First-principles data

- hexagonal calcium monoaluminate: r2SCAN meta-GGA εs 9.0
- tetragonal ZrLuO₃Cl (P4/nmm): r2SCAN+rVV10 εs 22.1
- orthorhombic dilithium metasilicate (Li₂SiO₃) (Cmc2₁): r2SCAN meta-GGA εs 6.1 [expt.: static permittivity 6.7 (1 kHz to 10 MHz)]
- tetragonal Ag₂KSbS₄ (I4̄2m): r2SCAN meta-GGA εs 9.8
- orthorhombic CaBaF₄ (Cmc2₁): r2SCAN meta-GGA εs 9.3
- double perovskite ScBa₂SbO₆: r2SCAN+rVV10 εs 19.2 [expt.: ScBa2SbO6 (tetragonal): static permittivity 24.3 (at 1 MHz)]
- rhombohedral ScNaTe₂ (R3̄m): r2SCAN+rVV10 εs 16.2
- triclinic RbB₂F₇ (P1): r2SCAN+rVV10 εs 4.6